Simulation summary

We ran HSE06 ΔSCF on r2SCAN+rVV10 geometries on a surface Hf atom (bonded to 5 O and N, and to O of the adsorbate; 1.2 Å below the adsorbate-free surface's top heavy atom) beside intact adsorbed MeOH on aminated monoclinic HfO2(001), with 3.8 bridging NH2 and 3.8 bridging OH per nm² (coverage 0.95 per nm²) (remark: its lab check passed, but had no case like this; the surface is metastable, as it has a lower form; less sure for a transition metal in a compound) and found that its ΔE_B(Hf 4f7/2) relative to the substrate line is -0.14 eV.